Ga-Zn-O in the amorphous phase (Ga:Zn at. ratio 5:1), O atom (bonded to 3 Ga; 3.04 Å from the defect) at an O vacancy with two H 2.7 and 4.2 Å away (charge +2; as one H on metal and a hydroxyl; the missing O was bonded to 3 Ga; the metals nearest to the vacant site are Ga at 2.0 Å, Ga at 2.1 Å, Ga at 2.4 Å, Ga at 2.8 Å and Ga at 3.4 Å)
functional: LAK on r²SCAN geometries
remark: such values missed their lab check; a learned potential made the glass
NQCC C_Q for ¹⁷O: 5.88 MHz

a-In–Ga–Zn–O with cation ratio In:Ga:Zn = 1:3:2, O atom (bonded to 1 In and 2 Ga; 3.55 Å from the defect) at interstitial H (charge +1; as a hydroxyl; nearest metals Zn at 2.2 Å, Zn at 2.4 Å, In at 2.6 Å, Zn at 2.6 Å and Ga at 2.9 Å)
functional: HSE06 on r²SCAN geometries
remark: such values missed their lab check; a learned potential made the glass
NQCC C_Q for ¹⁷O: 5.02 MHz

a-In–Ga–Zn–O with cation ratio In:Ga:Zn = 3:2:1, O atom (bonded to 3 In and 1 Zn; 3.85 Å from the defect) at an O vacancy holding one H (charge -1; as H on metal; the missing O was bonded to 4 In; nearest metals In at 1.9 Å, In at 2.1 Å, In at 2.4 Å, In at 2.9 Å and Ga at 3.5 Å)
functional: HSE06 on r²SCAN geometries
remark: such values missed their lab check; a learned potential made the glass; it may ionize in a larger cell; metals trap two of the electrons, and in HSE06 such forms are almost never as stable as charge +1
NQCC C_Q for ¹⁷O: 3.57 MHz

a-In–Ga–Zn–O with cation ratio In:Ga:Zn = 2:3:1, O atom (bonded to 2 Ga and 1 Zn; 3.03 Å from the defect) at interstitial H (charge +1; as a hydroxyl; nearest metals Ga at 2.3 Å, Ga at 2.5 Å, Ga at 2.5 Å, Ga at 2.9 Å and Zn at 3.0 Å)
functional: HSE06 on r²SCAN geometries
remark: such values missed their lab check; a learned potential made the glass; includes a lasting rearrangement of the glass
NQCC C_Q for ¹⁷O: 5.20 MHz

amorphous In-Ga oxide (In:Ga = 1:2), O atom (bonded to 2 In and 1 Ga; 3.47 Å from the defect) at an O vacancy (charge 0; the missing O was bonded to 2 In and 1 Ga; nearest metals Ga at 1.6 Å, In at 1.7 Å, In at 2.7 Å, In at 2.9 Å and Ga at 3.4 Å)
functional: LAK on r²SCAN geometries
remark: such values missed their lab check; a learned potential made the glass
NQCC C_Q for ¹⁷O: 5.77 MHz

Ga-Zn-O in the amorphous phase (Ga:Zn at. ratio 2:1), O atom (bonded to 3 Ga; 4.00 Å from the defect) at an O vacancy holding one H (charge +1; as H on metal; the missing O was bonded to 3 Ga; nearest metals Ga at 1.8 Å, Ga at 1.9 Å, Ga at 2.8 Å, Ga at 3.5 Å and Ga at 3.7 Å)
functional: r²SCAN
remark: such values missed their lab check; a learned potential made the glass; includes a lasting rearrangement of the glass
NQCC C_Q for ¹⁷O: 5.62 MHz
η<sub>Q</sub>: 0.30

amorphous In-Ga oxide (In:Ga = 1:1), O atom (bonded to 1 In and 2 Ga; 3.61 Å from the defect) at an O vacancy holding one H (charge +1; as H on metal; the missing O was bonded to 1 In and 2 Ga; nearest metals Ga at 1.9 Å, In at 2.2 Å, Ga at 2.4 Å, Ga at 2.9 Å and Ga at 3.5 Å)
functional: r²SCAN
remark: such values missed their lab check; a learned potential made the glass
NQCC C_Q for ¹⁷O: 5.08 MHz
η<sub>Q</sub>: 0.33

a-In–Ga–Zn–O with cation ratio In:Ga:Zn = 10:1:1, O atom (bonded to 3 In and 1 Zn at 2.02 to 2.30 Å), defect-free, quenched sample 6
functional: LAK on r²SCAN geometries
remark: such values missed their lab check; a learned potential made the glass
NQCC C_Q for ¹⁷O: 2.53 MHz

a-In–Ga–Zn–O with cation ratio In:Ga:Zn = 1:3:6, O atom (bonded to 2 Ga and 1 Zn; 3.08 Å from the defect) (the lower in coupling of 2 such) at an O vacancy (charge +2; the missing O was bonded to 1 Ga and 3 Zn; nearest metals Ga at 2.0 Å, Zn at 2.1 Å, Zn at 2.7 Å, Zn at 2.8 Å and Ga at 3.4 Å)
functional: HSE06 on r²SCAN geometries
remark: such values missed their lab check; a learned potential made the glass
NQCC C_Q for ¹⁷O: 5.60 MHz

a-In–Ga–Zn–O with cation ratio In:Ga:Zn = 1:1:2, O atom (bonded to 1 In, 1 Ga and 1 Zn; to 1 In, 1 Ga and 2 Zn without the defect; 3.60 Å from the defect) at an O vacancy (charge +2; the missing O was bonded to 1 Ga and 3 Zn; nearest metals Zn at 1.7 Å, Zn at 2.4 Å, Ga at 2.4 Å, Zn at 3.0 Å and Ga at 3.3 Å)
functional: LAK on r²SCAN geometries
remark: such values missed their lab check; a learned potential made the glass; includes a lasting rearrangement of the glass
NQCC C_Q for ¹⁷O: 5.29 MHz

Ga<sub>2</sub>O<sub>3</sub> in the amorphous state, O atom (bonded to 3 Ga; 2.77 Å from the defect) at an O vacancy (charge +2; the missing O was bonded to 3 Ga; nearest metals Ga at 1.6 Å, Ga at 2.0 Å, Ga at 2.1 Å, Ga at 3.6 Å and Ga at 3.6 Å)
functional: LAK on r²SCAN geometries
remark: such values missed their lab check; a learned potential made the glass; includes a lasting rearrangement of the glass
NQCC C_Q for ¹⁷O: 4.97 MHz

In-Zn-O in the amorphous phase (In:Zn at. ratio 2:1), O atom (bonded to 2 In and 2 Zn; 2.93 Å from the defect) at an O vacancy holding one H (charge +1; as H on metal; the missing O was bonded to 4 In; nearest metals In at 2.1 Å, In at 2.2 Å, In at 2.4 Å, In at 2.8 Å and Zn at 3.7 Å)
functional: r²SCAN
remark: such values missed their lab check; a learned potential made the glass; the structure isn't a minimum in HSE06
NQCC C_Q for ¹⁷O: 4.00 MHz
η<sub>Q</sub>: 0.41

In-Zn-O in the amorphous phase (In:Zn at. ratio 1:1), O atom (bonded to 4 Zn; 1.99 Å from the defect) at interstitial H (charge -1; as a hydroxyl; nearest metals Zn at 2.6 Å, Zn at 2.6 Å, In at 2.7 Å, In at 2.7 Å and Zn at 3.0 Å)
functional: LAK on r²SCAN geometries
remark: such values missed their lab check; a learned potential made the glass; it may ionize in a larger cell; metals trap two of the electrons, and in HSE06 such forms are almost never as stable as charge +1; includes a lasting rearrangement of the glass
NQCC C_Q for ¹⁷O: -1.97 MHz

a-In–Ga–Zn–O with cation ratio In:Ga:Zn = 2:1:2, O atom (bonded to 1 In and 2 Ga; to 2 In and 2 Ga without the defect; 2.84 Å from the defect) at an O vacancy (charge +2; the missing O was bonded to 2 In and 1 Zn; nearest metals In at 2.3 Å, Zn at 2.6 Å, Zn at 2.8 Å, In at 2.9 Å and Zn at 3.2 Å)
functional: r²SCAN
remark: such values missed their lab check; a learned potential made the glass
NQCC C_Q for ¹⁷O: 3.07 MHz
η<sub>Q</sub>: 0.62

a-In–Ga–Zn–O with cation ratio In:Ga:Zn = 2:1:3, O atom (bonded to 1 In and 3 Zn; 3.38 Å from the defect) at an O vacancy holding one H (charge -1; as H on metal; the missing O was bonded to 2 In and 2 Zn; nearest metals Zn at 1.7 Å, In at 1.8 Å, Zn at 2.0 Å, In at 2.4 Å and In at 3.5 Å)
functional: HSE06 on r²SCAN geometries
remark: such values missed their lab check; a learned potential made the glass; it may ionize in a larger cell; metals trap two of the electrons, and in HSE06 such forms are almost never as stable as charge +1; the sign means little, as η is near 1
NQCC C_Q for ¹⁷O: -2.93 MHz

In-Zn-O in the amorphous phase (In:Zn at. ratio 1:2), O atom (bonded to 1 In and 3 Zn; 2.96 Å from the defect) at an O vacancy (charge 0; the missing O was bonded to 2 In and 2 Zn; nearest metals In at 1.8 Å, Zn at 1.8 Å, Zn at 2.5 Å, In at 2.7 Å and Zn at 3.1 Å)
functional: r²SCAN
remark: such values missed their lab check; a learned potential made the glass
NQCC C_Q for ¹⁷O: -3.54 MHz
η<sub>Q</sub>: 0.43